DFT results

Q: What does HSE06-D3(BJ)//r2SCAN+rVV10 give for the reaction HfCl4 → HfCl3* + Cl* at a full inhibitor layer of dichlorodimethylsilane (bound by SiMe2Cl2 + H* → SiC2H6Cl* + HCl; 3.3 per nm²) on amorphous HfO2 with 6.7 OH per nm² (1.19 nm² cell) (remark: not checked against measurements; an unconfirmed saddle; one patch of a glass that a learned potential made)?
A: The saddle-point energy relative to the isolated reactants is 0.84 eV, the activation barrier relative to the adsorbed state is 1.72 eV and the increase in TS energy caused by the inhibitor, relative to the uninhibited surface, each at its best site is 3.21 eV.